Computed values

Formula	Symmetry	System	Theory	Result
ZrTiTe4	C2/m	-1.2% uniaxial strain along [100]	rVV10	unit cell dimension a 14.79 angstrom; b 3.922 angstrom; cell parameter along the c axis 6.828 angstrom; crystal density 6.087 g/cm^3; ⟨dNN⟩ 2.843 angstrom; distance from zirconium to the closest atom in its first coordination shell 2.909 angstrom
monoclinic N1 P1 S2 Y4	P2/m	-	BEEF-vdW	computed Eg 0.00 eV